When a neutral tin vacancy defect (next to 3 Si and 1 Sn) in SiSn [P2/m] (24-site supercell) is calculated with DFT (PBEsol), the density of states within about 0.4 eV of the Fermi level is 0.281 states/eV per atom.